First-principles data

Task: estimate the DFT-r2SCAN result for Ti_{In} (next to 3 As and 1 P) in In4Ga3P3As4 [Cm, monoclinic] (on 1 of 12 sublattice sites) (remark: doubtful: the k-mesh, or the interpolation on it, may be too coarse).
Answer: average bond length at the dopant site (4 nearest neighbors) 2.467 Å

Task: estimate the rev-vdW-DF2 result for SnZn2HgS4 [P-42m, tetragonal].
Answer: calculated E_gap 0.00 eV

Q: What does PBEsol+DMFT give for Hf2VPt(110) [P4/mmm, tetragonal] (t_film = 9.2 Å)?
A: The largest lasting magnetic moment of any d shell in the paramagnetic regime is 2.200 Bohr magnetons and the largest instantaneous d-shell moment m_inst is 2.739 Bohr magnetons.

Q: What does DFT-PBEsol give for O substituting for F in α-cristobalite BeF2 [P41212] (1 in 16)?
A: The energy of substitution is 3.96 eV.

Q: What does DFT-r2SCAN give for neutral V_{Ni} (site 1 of 3) in Cr3Ni5 [Cmmm, orthorhombic] (in the nickel-rich limit, using a cell of 32 atoms) (remark: doubtful)?
A: The E_f is 3.00 eV.

Task: estimate the MS-B86bl result for ZrNb3CN3 [P3m1].
Answer: near-Fermi-level density of states (DOS, window half-width ≈ 0.2 eV) 0.417 states/eV per atom

Task: estimate the r²SCAN+SOC result for a neutral Ba vacancy (next to 3 Ag) in Ba8AuAg3 [R-3m] (24-atom cell, from the pure elements) (remark: doubtful: it includes the strain energy of another functional's geometry).
Answer: E_f 1.37 eV

Task: estimate the DFT-PBEsol result for neutral V_{Pd} (11-fold site) in Pd5SnSe [P4/mmm, tetragonal] (periodic cell with 28 atoms).
Answer: near-Fermi-level density of states (DOS, window half-width ≈ 0.4 eV) 0.542 states/eV per atom

Task: estimate the DFT-HSE06 result for CaNbBi2O8(010) [Cmmm, orthorhombic] (t_film = 10.7 Å) (remark: doubtful: it includes the strain energy of another functional's geometry).
Answer: surface formation energy 0.49 J/m^2

Task: estimate the DFT-PBEsol result for Cr substituting for Al in Ti2AlC MAX phase [P63/mmc] (1 in 8).
Answer: cell length a 3.027 Å, unit-cell edge length c 13.68 Å, average bond length at the dopant site (12 nearest neighbors) 2.946 Å and relative change in mean atomic volume -0.384 %

Q: What does rSCAN give for Ag_{Cu} (next to 8 Cu) in Pd3Cu4 [R-3, rhombohedral] (on 1 of 16 sublattice sites) (remark: doubtful)?
A: The near-Fermi-level density of states (DOS, window half-width ≈ 0.4 eV) is 0.447 states/eV per atom.

Task: estimate the SOGGA result for MnFeTi3O8 [Cm] (remark: not the ground state).
Answer: net magnetic moment μ 0.69 μB per atom